Computed values

compound  system  method  remark  result
Si₂Ge≡Si• centre near the HfO2/SiO2/Si0.5Ge0.5(001) interface, Si0.5Ge0.5 pseudomorphically strained to Si  0.5 Å into the Si0.5Ge0.5 from interface 1, the upper (001) face of Si0.5Ge0.5 against SiO2, total charge 0, reaction: Si• + H2 → Si-H + H  LC-ωPBE + transition-state theory with a kT/h prefactor  one path at one site in one model; the bonds that change differ from those named; the released atom ends up bonded, not free; the same calculation in HSE06 missed its lab check  base-10 logarithm of the zero-point-corrected forward rate in s⁻¹ at 125 °C -4.2; base-10 logarithm of the zero-point-corrected forward rate in s⁻¹ at 400 °C 3.0; decadic logarithm of the ZPVE-corrected rate constant of the reverse reaction in s⁻¹ at 125 °C -1.7; decadic logarithm of the ZPVE-corrected rate constant of the reverse reaction in s⁻¹ at 400 °C 4.5
single oxygen vacancy near the interface between (100)-oriented orthorhombic Hf0.5Zr0.5O2 and the amorphous SiO2 beneath it  1.8 Å into the amorphous SiO2 from interface 1, total charge +1, reaction: Si-H-Si → Si-Si + H on a nearby anion  HISS + transition-state theory with a kT/h prefactor  one path at one site in one model; not checked against measurements  base-10 logarithm of the zero-point-corrected forward rate in s⁻¹ at 125 °C -10.5; base-10 logarithm of the zero-point-corrected forward rate in s⁻¹ at 400 °C -0.7; decadic logarithm of the ZPVE-corrected rate constant of the reverse reaction in s⁻¹ at 125 °C -33.6; decadic logarithm of the ZPVE-corrected rate constant of the reverse reaction in s⁻¹ at 400 °C -14.4
a Ge dangling bond (backed by three Ge) near the interface of GeO2 on Ge(001)  0.9 Å into the Ge from interface 1, total charge 0, reaction: Ge• + HF → Ge-F + H  HSE06 + transition-state theory with a kT/h prefactor  one path at one site in one model; a route with other bond changes is lower; more than one step, with one saddle converged; not checked against measurements  base-10 logarithm of the zero-point-corrected forward rate in s⁻¹ at 125 °C -7.5; base-10 logarithm of the zero-point-corrected forward rate in s⁻¹ at 400 °C 1.0
S vacancy near the a-HfO2/monolayer-WS2 interface  1.5 Å into the monolayer WS2 from interface 1, total charge +1, reaction: H in the S vacancy → the vacancy + H on a nearby anion  HISS + transition-state theory with a kT/h prefactor  one path at one site in one model; not checked against measurements  base-10 logarithm of the zero-point-corrected forward rate in s⁻¹ at 125 °C -9.7; base-10 logarithm of the zero-point-corrected forward rate in s⁻¹ at 400 °C -0.2; decadic logarithm of the ZPVE-corrected rate constant of the reverse reaction in s⁻¹ at 125 °C -25.7; decadic logarithm of the ZPVE-corrected rate constant of the reverse reaction in s⁻¹ at 400 °C -9.7
Si dangling bond with two C back-bonds and one N back-bond near the nitridated SiO2/4H-SiC(11-20) interface  0.6 Å into the 4H-SiC from interface 2, total charge 0, reaction: Si-H + HF → Si-F + H2  HSE06 + transition-state theory with a kT/h prefactor  one path at one site in one model; not checked against measurements  base-10 logarithm of the zero-point-corrected forward rate in s⁻¹ at 125 °C -3.2; base-10 logarithm of the zero-point-corrected forward rate in s⁻¹ at 400 °C 3.6; decadic logarithm of the ZPVE-corrected rate constant of the reverse reaction in s⁻¹ at 125 °C -11.7; decadic logarithm of the ZPVE-corrected rate constant of the reverse reaction in s⁻¹ at 400 °C -1.4
O vacancy close to the Si(001)/SiO2 interface  0.0 Å into the Si from interface 1, total charge 0, reaction: Si-Si + H2 → Si-H + H-Si  HISS + transition-state theory with a kT/h prefactor  one path at one site in one model; the reactants have a lower arrangement; not checked against measurements  base-10 logarithm of the zero-point-corrected forward rate in s⁻¹ at 125 °C -6.9; base-10 logarithm of the zero-point-corrected forward rate in s⁻¹ at 400 °C 1.4
N3≡Si• dangling bond near the Si3N4/GaN polar-face interfaces  1.0 Å into the amorphous Si3N4 from interface 2, the N face, (000-1), of GaN against Si3N4, total charge 0, reaction: Si-H + H2O → Si-OH + H2  r²SCAN + transition-state theory with a kT/h prefactor  one path at one site in one model; not checked against measurements  base-10 logarithm of the zero-point-corrected forward rate in s⁻¹ at 125 °C -8.1; base-10 logarithm of the zero-point-corrected forward rate in s⁻¹ at 400 °C 0.7; decadic logarithm of the ZPVE-corrected rate constant of the reverse reaction in s⁻¹ at 125 °C -5.6; decadic logarithm of the ZPVE-corrected rate constant of the reverse reaction in s⁻¹ at 400 °C 2.2
N3≡Ga• dangling bond near the SiO2/GaN polar-face interfaces  0.7 Å into the GaN from interface 1, the Ga face, (0001), of GaN against SiO2, total charge 0, reaction: among the atoms of Ga• + HF, a step that breaks N-Ga, Ga-F and O-H and forms Ga-H, Ga-F and Ga-O  HSE06 + transition-state theory with a kT/h prefactor  one path at one site in one model; a more direct path may be much lower; more than one step, with one saddle converged; not checked against measurements  base-10 logarithm of the zero-point-corrected forward rate in s⁻¹ at 125 °C -9.0; base-10 logarithm of the zero-point-corrected forward rate in s⁻¹ at 400 °C 0.2; decadic logarithm of the ZPVE-corrected rate constant of the reverse reaction in s⁻¹ at 125 °C 7.1; decadic logarithm of the ZPVE-corrected rate constant of the reverse reaction in s⁻¹ at 400 °C 9.7
regular O atom near the interface of amorphous SiO2 on β-Ga2O3(-201)  1.3 Å into the amorphous SiO2 from interface 2, total charge +1, reaction: among the atoms of O-H, a step that breaks Ga-O, Ga-O and O-H and forms O-H  r²SCAN + transition-state theory with a kT/h prefactor  one path at one site in one model; a more direct path may be much lower; not checked against measurements  base-10 logarithm of the zero-point-corrected forward rate in s⁻¹ at 125 °C 5.1; base-10 logarithm of the zero-point-corrected forward rate in s⁻¹ at 400 °C 8.5
O vacancy near the amorphous La2O3/amorphous SiO2 interface  1.8 Å into the amorphous La2O3 from interface 1, total charge +1, reaction: H in the O vacancy → the vacancy + H on a nearby anion  r²SCAN + transition-state theory with a kT/h prefactor  one path at one site in one model; a lower spin state wasn't relaxed; not checked against measurements  base-10 logarithm of the zero-point-corrected forward rate in s⁻¹ at 125 °C -18.3; base-10 logarithm of the zero-point-corrected forward rate in s⁻¹ at 400 °C -5.3
an O vacancy near the interface of amorphous HfO2 on amorphous In3GaZn2O8  5.1 Å into the amorphous HfO2 from interface 1, total charge +2, reaction: H in the O vacancy + H on a nearby anion → the vacancy + H2  HSE06 + transition-state theory with a kT/h prefactor  one path at one site in one model; the reactants have a lower arrangement; not checked against measurements  base-10 logarithm of the zero-point-corrected forward rate in s⁻¹ at 125 °C 7.5; base-10 logarithm of the zero-point-corrected forward rate in s⁻¹ at 400 °C 9.9
a Si dangling bond (backed by two Si and one Ge) near the interface of nitrided SiO2 on Si0.75Ge0.25(110) strained to Si  0.6 Å into the Si0.75Ge0.25 from interface 1, total charge 0, reaction: Si• + H2 → Si-H + H  LC-ωPBE + transition-state theory with a kT/h prefactor  one path at one site in one model; the released atom ends up bonded, not free; an end point may not be fully relaxed; more than one step, with one saddle converged; the same calculation in HSE06 missed its lab check  base-10 logarithm of the zero-point-corrected forward rate in s⁻¹ at 125 °C 2.4; base-10 logarithm of the zero-point-corrected forward rate in s⁻¹ at 400 °C 6.9
regular O site near the interface between amorphous InGaZnO4 and amorphous Al2O3 on top of it  3.2 Å into the amorphous Al2O3 from interface 1, total charge +1, reaction: O-H → H on another O, sought towards the channel's middle  HSE06 + transition-state theory with a kT/h prefactor  one path at one site in one model; not checked against measurements  base-10 logarithm of the zero-point-corrected forward rate in s⁻¹ at 125 °C 4.5; base-10 logarithm of the zero-point-corrected forward rate in s⁻¹ at 400 °C 8.1
a Si dangling bond (backed by two N and one O) near the interface of Si4O5N2 on Si(001)  1.9 Å into the amorphous Si4O5N2 from interface 1, total charge 0, reaction: Si• + HCl → Si-Cl + H  r²SCAN+rVV10 + transition-state theory with a kT/h prefactor  one path at one site in one model; an end point may not be fully relaxed; not checked against measurements  base-10 logarithm of the zero-point-corrected forward rate in s⁻¹ at 125 °C 4.1; base-10 logarithm of the zero-point-corrected forward rate in s⁻¹ at 400 °C 7.9; decadic logarithm of the ZPVE-corrected rate constant of the reverse reaction in s⁻¹ at 125 °C 6.2; decadic logarithm of the ZPVE-corrected rate constant of the reverse reaction in s⁻¹ at 400 °C 9.2
Ga3≡N• dangling bond near the SiO2/polar Al0.25Ga0.75N interfaces  1.0 Å into the Al0.25Ga0.75N from interface 2, the N face, (000-1), of Al0.25Ga0.75N against SiO2, total charge 0, reaction: N• + H2 → N-H + H  RPBE + transition-state theory with a kT/h prefactor  one path at one site in one model; not checked against measurements  base-10 logarithm of the zero-point-corrected forward rate in s⁻¹ at 125 °C 10.6; base-10 logarithm of the zero-point-corrected forward rate in s⁻¹ at 400 °C 11.8; decadic logarithm of the ZPVE-corrected rate constant of the reverse reaction in s⁻¹ at 125 °C 5.0; decadic logarithm of the ZPVE-corrected rate constant of the reverse reaction in s⁻¹ at 400 °C 8.4
N vacancy close to the Si(001)/Si3N4 interface  3.7 Å into the amorphous Si3N4 from interface 1, total charge +1, reaction: the N vacancy + H2 → 2 H on its cations  HSE06 + transition-state theory with a kT/h prefactor  one path at one site in one model; a route with other bond changes is lower; not checked against measurements  base-10 logarithm of the zero-point-corrected forward rate in s⁻¹ at 125 °C -8.9; base-10 logarithm of the zero-point-corrected forward rate in s⁻¹ at 400 °C 0.3; decadic logarithm of the ZPVE-corrected rate constant of the reverse reaction in s⁻¹ at 125 °C -19.6; decadic logarithm of the ZPVE-corrected rate constant of the reverse reaction in s⁻¹ at 400 °C -6.1
•Si≡Si3 defect near the HfSiO4/Si(001) interface  0.5 Å into the Si from interface 2, the lower (001) face of Si against HfSiO4, total charge 0, reaction: Si• + H2 → Si-H + H  HISS + transition-state theory with a kT/h prefactor  one path at one site in one model; the released atom ends up bonded, not free; an end point may not be fully relaxed; more than one step, with one saddle converged; the same calculation in HSE06 missed its lab check  base-10 logarithm of the zero-point-corrected forward rate in s⁻¹ at 125 °C 1.1; base-10 logarithm of the zero-point-corrected forward rate in s⁻¹ at 400 °C 6.1
regular Ga-O bond near the a-Al2O3/a-In3GaZn2O8 interface  0.4 Å into the amorphous Al2O3 from interface 1, total charge 0, reaction: Ga-O + H2O → Ga-OH + H-O  r²SCAN+rVV10 + transition-state theory with a kT/h prefactor  one path at one site in one model; may include a change elsewhere in the stack; not checked against measurements  base-10 logarithm of the zero-point-corrected forward rate in s⁻¹ at 125 °C 2.5; base-10 logarithm of the zero-point-corrected forward rate in s⁻¹ at 400 °C 7.0
O vacancy near the interface of monoclinic-phase HfO2(001) on an amorphous SiO2 layer  0.2 Å into the monoclinic HfO2 from interface 1, total charge 0, reaction: the O vacancy + H2 → 2 H on its cations  r²SCAN+rVV10 + transition-state theory with a kT/h prefactor  one path at one site in one model; not checked against measurements  base-10 logarithm of the zero-point-corrected forward rate in s⁻¹ at 125 °C 3.0; base-10 logarithm of the zero-point-corrected forward rate in s⁻¹ at 400 °C 7.3; decadic logarithm of the ZPVE-corrected rate constant of the reverse reaction in s⁻¹ at 125 °C -6.9; decadic logarithm of the ZPVE-corrected rate constant of the reverse reaction in s⁻¹ at 400 °C 1.4
Si2=N• dangling bond near the Si2N2O/Si(001) interface  4.6 Å into the amorphous Si2N2O from interface 1, total charge 0, reaction: N-H + H′2 → N-H′ + HH′  RPBE + transition-state theory with a kT/h prefactor  one path at one site in one model; more than one step, with one saddle converged; not checked against measurements  base-10 logarithm of the zero-point-corrected forward rate in s⁻¹ at 125 °C -5.3; base-10 logarithm of the zero-point-corrected forward rate in s⁻¹ at 400 °C 2.4; decadic logarithm of the ZPVE-corrected rate constant of the reverse reaction in s⁻¹ at 125 °C -5.3; decadic logarithm of the ZPVE-corrected rate constant of the reverse reaction in s⁻¹ at 400 °C 2.4
regular Ga-O bond near the a-HfO2/a-InGa3Zn2O8 interface  1.6 Å into the amorphous InGa3Zn2O8 from interface 2, total charge 0, reaction: among the atoms of Ga-O + H2, a step that breaks Ga-O, In-O, In-O, Hf-O, Hf-H and H-H and forms In-H, O-Hf and O-H  HSE06 + transition-state theory with a kT/h prefactor  one path at one site in one model; a more direct path may be much lower; the reactants have a lower arrangement; not checked against measurements  base-10 logarithm of the zero-point-corrected forward rate in s⁻¹ at 125 °C 0.1; base-10 logarithm of the zero-point-corrected forward rate in s⁻¹ at 400 °C 5.6
O vacancy near the amorphous Y2O3/amorphous SiO2 interface  1.3 Å into the amorphous Y2O3 from interface 1, total charge +1, reaction: H in the O vacancy → the vacancy + H on a nearby anion  r²SCAN + transition-state theory with a kT/h prefactor  one path at one site in one model; not checked against measurements  base-10 logarithm of the zero-point-corrected forward rate in s⁻¹ at 125 °C -22.2; base-10 logarithm of the zero-point-corrected forward rate in s⁻¹ at 400 °C -7.6
regular In-O bond near the a-HfO2/a-InGaZn4O7 interface  0.7 Å into the amorphous InGaZn4O7 from interface 2, total charge 0, reaction: among the atoms of In-O + HF, a step that breaks Ga-F, Zn-O, Zn-O, Zn-O, O-Hf, Hf-O, Hf-O and O-H and forms Zn-F, Zn-O, Zn-O, O-Hf, O-Hf, Hf-O, Hf-O and O-H  RPBE + transition-state theory with a kT/h prefactor  one path at one site in one model; a more direct path may be much lower; an end point may not be fully relaxed; may include a change elsewhere in the stack; more than one step, with one saddle converged; not checked against measurements  base-10 logarithm of the zero-point-corrected forward rate in s⁻¹ at 125 °C -0.5; base-10 logarithm of the zero-point-corrected forward rate in s⁻¹ at 400 °C 5.2; decadic logarithm of the ZPVE-corrected rate constant of the reverse reaction in s⁻¹ at 125 °C 3.5; decadic logarithm of the ZPVE-corrected rate constant of the reverse reaction in s⁻¹ at 400 °C 7.6
O vacancy near the a-Al2O3/c-In2O3(001) (bixbyite) interface  2.4 Å into the bixbyite In2O3 from interface 1, total charge 0, reaction: the O vacancy + H2 → 2 H on its cations  HISS + transition-state theory with a kT/h prefactor  one path at one site in one model; not checked against measurements  base-10 logarithm of the zero-point-corrected forward rate in s⁻¹ at 125 °C 10.0; base-10 logarithm of the zero-point-corrected forward rate in s⁻¹ at 400 °C 11.4
a Ge dangling bond (backed by two Si and one Ge) near the interface of SiO2 on relaxed Si0.5Ge0.5(001)  0.9 Å into the Si0.5Ge0.5 from interface 1, total charge 0, reaction: Ge• + H2O → Ge-OH + H  r²SCAN+rVV10 + transition-state theory with a kT/h prefactor  one path at one site in one model; the released atom ends up bonded, not free; not checked against measurements  base-10 logarithm of the zero-point-corrected forward rate in s⁻¹ at 125 °C 4.1; base-10 logarithm of the zero-point-corrected forward rate in s⁻¹ at 400 °C 7.9
a regular Zn-O bond near the interface of amorphous Al2O3 on amorphous InGaZn4O7  0.1 Å into the amorphous InGaZn4O7 from interface 2, total charge 0, reaction: Zn-O + H2 → Zn-H + H-O  r²SCAN + transition-state theory with a kT/h prefactor  one path at one site in one model; not checked against measurements  base-10 logarithm of the zero-point-corrected forward rate in s⁻¹ at 125 °C 2.0; base-10 logarithm of the zero-point-corrected forward rate in s⁻¹ at 400 °C 6.7; decadic logarithm of the ZPVE-corrected rate constant of the reverse reaction in s⁻¹ at 125 °C 2.0; decadic logarithm of the ZPVE-corrected rate constant of the reverse reaction in s⁻¹ at 400 °C 6.7
N vacancy near the interface of Si3N4 on the polar faces of Al0.25Ga0.75N  1.5 Å into the amorphous Si3N4 from interface 1, the metal face, (0001), of Al0.25Ga0.75N against Si3N4, total charge +2, reaction: H in the N vacancy → the vacancy + H on a nearby anion  HISS + transition-state theory with a kT/h prefactor  one path at one site in one model; not checked against measurements  base-10 logarithm of the zero-point-corrected forward rate in s⁻¹ at 125 °C -6.9; base-10 logarithm of the zero-point-corrected forward rate in s⁻¹ at 400 °C 1.4; decadic logarithm of the ZPVE-corrected rate constant of the reverse reaction in s⁻¹ at 125 °C -17.7; decadic logarithm of the ZPVE-corrected rate constant of the reverse reaction in s⁻¹ at 400 °C -5.0
O vacancy near the amorphous HfO2/amorphous Al2O3 interface  0.9 Å into the amorphous HfO2 from interface 1, total charge +2, reaction: H in the O vacancy + H on a nearby anion → the vacancy + H2  HSE06 + transition-state theory with a kT/h prefactor  one path at one site in one model; may include a change elsewhere in the stack; not checked against measurements  base-10 logarithm of the zero-point-corrected forward rate in s⁻¹ at 125 °C -1.7; base-10 logarithm of the zero-point-corrected forward rate in s⁻¹ at 400 °C 4.5
an O vacancy near the interface of amorphous SiO2 on amorphous InGaZnO4 (model 2)  3.2 Å into the amorphous InGaZnO4 from interface 1, total charge +1, reaction: H in the O vacancy → the vacancy + H on a nearby anion  HSE06 + transition-state theory with a kT/h prefactor  one path at one site in one model; an end point may not be fully relaxed; not checked against measurements  base-10 logarithm of the zero-point-corrected forward rate in s⁻¹ at 125 °C -2.8; base-10 logarithm of the zero-point-corrected forward rate in s⁻¹ at 400 °C 3.9; decadic logarithm of the ZPVE-corrected rate constant of the reverse reaction in s⁻¹ at 125 °C 9.2; decadic logarithm of the ZPVE-corrected rate constant of the reverse reaction in s⁻¹ at 400 °C 11.0
regular Zn-O bond near the a-HfO2/a-InGaZnO4 interface  0.4 Å into the amorphous HfO2 from interface 1, total charge 0, reaction: Zn-O + H2 → Zn-H + H-O  r²SCAN + transition-state theory with a kT/h prefactor  one path at one site in one model; the reactants have a lower arrangement; not checked against measurements  base-10 logarithm of the zero-point-corrected forward rate in s⁻¹ at 125 °C 4.5; base-10 logarithm of the zero-point-corrected forward rate in s⁻¹ at 400 °C 8.2
dangling bond of Si3≡C• type near the Al2O3/4H-SiC(0001) interface  0.9 Å into the 4H-SiC from interface 2, the C face, (000-1), of 4H-SiC against Al2O3, total charge +1, reaction: among the atoms of C-H + H in a bond of the channel, a step that breaks C-Si, C-H and Al-H and forms C-H and C-Al  HSE06 + transition-state theory with a kT/h prefactor  one path at one site in one model; a more direct path may be much lower; the reactants have a lower arrangement; this method missed its lab check  base-10 logarithm of the zero-point-corrected forward rate in s⁻¹ at 125 °C -5.8; base-10 logarithm of the zero-point-corrected forward rate in s⁻¹ at 400 °C 2.1
Si dangling bond (backed by one Ge, one O and one Si) near the interface of HfO2/SiO2 on Si0.75Ge0.25(001) strained to Si  0.6 Å into the Si0.75Ge0.25 from interface 1, the upper (001) face of Si0.75Ge0.25 against SiO2, total charge 0, reaction: Si-F + H2O → Si-OH + HF  r²SCAN+rVV10 + transition-state theory with a kT/h prefactor  one path at one site in one model; more than one step, with one saddle converged; not checked against measurements  base-10 logarithm of the zero-point-corrected forward rate in s⁻¹ at 125 °C -27.4; base-10 logarithm of the zero-point-corrected forward rate in s⁻¹ at 400 °C -10.7; decadic logarithm of the ZPVE-corrected rate constant of the reverse reaction in s⁻¹ at 125 °C -4.0; decadic logarithm of the ZPVE-corrected rate constant of the reverse reaction in s⁻¹ at 400 °C 3.1